AlInP2 in P-4m2, Pt-on-Al substitution (PtAl)
functional: r²SCAN
remark: this charge state isn't settled
distance from the Pt atom to its nearest neighbour, P (charge +1): 2.31 Å
displacement of the Pt atom from the lattice site (charge +1): 0.21 Å
distance from the Pt atom to its nearest neighbour, P (charge -1): 2.36 Å
displacement of the Pt atom from the lattice site (charge -1): 0.01 Å